Compound & Symmetry & Case & Functional & Result \\
\hline
Y₃AlO₆ & R-3, #148 & - & r2SCAN & mean on site force constant (Y) 274 N/m; mean on site force constant (Al) 243 N/m; mean on site force constant (O) 186 N/m \\
ScGa(BO₃)₂ & R-3, #148 & conduction-band electrons & HSE06 + SOC & Seebeck coefficient at 900 K (doping 1e+18 per cm³) -855 μV/K; Seebeck coefficient at 900 K (doping 1e+19 per cm³) -657 μV/K; Seebeck coefficient at 900 K (doping 1e+20 per cm³) -459 μV/K; Seebeck coefficient at 900 K (doping 1e+21 per cm³) -265 μV/K \\